Computed values

At the ωB97M-V/C-PCM//B3LYP-D4 level, the aqueous cleavage of the Si-O bond of Si(OH)F2-OH by two HF (3 further explicit waters, etchant at 1 mol/L, its parts already together, associative path) (remark: this method missed its lab check; in ωB97M-V/SMD it lies below a neighboring minimum, so is no barrier from that side) shows a G(TS2) − G(separated reactants) for H transfer at 25 °C of 11.4 kJ/mol.